Calculated properties

formula & symmetry & theory & result & experimental value \\
\hline
La2Ni2Ge & Immm & DFT (r2SCAN) & density 7.70 g/cm³; energy above competing phases 55 meV/atom; cohesive energy 4.74 eV/atom; states at Fermi level 0.35 per eV per atom & - \\
K2TeSe3 & P21/c & DFT (r2SCAN) & density 3.38 g/cm³; energy above competing phases -13 meV/atom; cohesive energy 2.77 eV/atom & - \\
rocksalt SrO & Fm-3m, No. 225 & DFT (r2SCAN) & density 5.01 g/cm³; energy above competing phases -830 meV/atom; cohesive energy 5.29 eV/atom & density 4.9 g/cm³, cohesive energy 5.2 eV per atom (atomization enthalpy at 298 K, from measured heats, thermochemical cycle) \\
Hf3CAs & Cmcm, No. 63 & DFT (r2SCAN) & density 12.55 g/cm³; energy above competing phases -33 meV/atom; cohesive energy 6.99 eV/atom; states at Fermi level 0.36 per eV per atom & - \\
Nb2Mo2AlC3 & P63/mmc, No. 194 & DFT (r2SCAN) & density 7.33 g/cm³; energy above competing phases 29 meV/atom; cohesive energy 6.74 eV/atom; states at Fermi level 0.48 per eV per atom & - \\
As3O2S3 & I4/mmm, No. 139 & r²SCAN+rVV10 & density 4.58 g/cm³; energy above competing phases 304 meV/atom; cohesive energy 3.34 eV/atom & - \\
CsBiMgSe3 & Cmcm, No. 63 & r²SCAN+rVV10 & density 5.22 g/cm³; energy above competing phases 21 meV/atom; cohesive energy 3.29 eV/atom & - \\
Sc2SnO5 & C2/c, No. 15 & DFT (r2SCAN) & density 4.55 g/cm³; energy above competing phases 196 meV/atom; cohesive energy 6.11 eV/atom & - \\
KAlTi3O8 & Cm & DFT (r2SCAN) & density 3.83 g/cm³; energy above competing phases 24 meV/atom; cohesive energy 6.37 eV/atom & - \\
La2Pd2Al & C2/c, No. 15 & DFT (r2SCAN) & density 7.40 g/cm³; energy above competing phases 16 meV/atom; cohesive energy 4.76 eV/atom; states at Fermi level 0.64 per eV per atom & - \\
FeMo7S16 & P-6m2, No. 187 & r²SCAN+rVV10 & density 4.77 g/cm³; energy above competing phases 83 meV/atom; cohesive energy 4.86 eV/atom; states at Fermi level 0.08 per eV per atom & - \\
Ag7FeCr8Zr8S32 & Fmm2, No. 42 & DFT (r2SCAN) & density 4.33 g/cm³; energy above competing phases 21 meV/atom; cohesive energy 4.63 eV/atom; states at Fermi level 0.14 per eV per atom & - \\
Sc2CuGa8 & P4/mmm, No. 123 & BEEF-vdW & density 6.05 g/cm³; energy above competing phases 18 meV/atom; states at Fermi level 0.36 per eV per atom & - \\
Mn3Fe3Ge2 & P-6m2 & DFT (r2SCAN) & density 7.62 g/cm³; energy above competing phases 96 meV/atom; cohesive energy 3.96 eV/atom; states at Fermi level 0.57 per eV per atom & - \\
BaCu2BiSb & P4/nmm, No. 129 & r²SCAN+rVV10 & density 8.17 g/cm³; energy above competing phases 23 meV/atom; cohesive energy 3.67 eV/atom; states at Fermi level 0.31 per eV per atom & - \\
Ra4Ge2O & P21/m, No. 11 & DFT (r2SCAN) & density 6.58 g/cm³; energy above competing phases 90 meV/atom; cohesive energy 3.36 eV/atom; states at Fermi level 0.18 per eV per atom & - \\
Cu2HgGeSeS3 & Pmn21, No. 31 & DFT (r2SCAN) & density 5.78 g/cm³; energy above competing phases 30 meV/atom; cohesive energy 3.28 eV/atom & - \\
Hf2Ta3Si4 & P41212, No. 92 & DFT (r2SCAN) & density 11.50 g/cm³; energy above competing phases -60 meV/atom; cohesive energy 6.94 eV/atom; states at Fermi level 0.36 per eV per atom & - \\
Zn2GaPN4 & Pmn21 & DFT (r2SCAN) & density 5.62 g/cm³; energy above competing phases 25 meV/atom; cohesive energy 4.12 eV/atom & - \\
Fe5Si2B & I4/mcm, No. 140 & DFT (r2SCAN) & density 6.85 g/cm³; energy above competing phases 45 meV/atom; cohesive energy 5.08 eV/atom; states at Fermi level 0.71 per eV per atom & - \\
LiHf5Te10 & P-1, No. 2 & r²SCAN+rVV10 & density 7.68 g/cm³; energy above competing phases 0 meV/atom; cohesive energy 4.76 eV/atom; states at Fermi level 0.31 per eV per atom & - \\
Tm2O2S & P-3m1, No. 164 & hybrid DFT (HSE06) & density 8.61 g/cm³; energy above competing phases -96 meV/atom & density 8.59 g/cm³ (X-ray) \\
ScNiSi3 & Cmmm, No. 65 & DFT (r2SCAN) & density 4.14 g/cm³; energy above competing phases -22 meV/atom; cohesive energy 5.18 eV/atom; states at Fermi level 0.24 per eV per atom & ScNiSi3 (Amm2): density 4.09 g/cm³ (measured density) \\
Zr3S & Cmcm & r²SCAN+rVV10 & density 6.55 g/cm³; energy above competing phases 24 meV/atom; cohesive energy 6.20 eV/atom; states at Fermi level 0.49 per eV per atom & - \\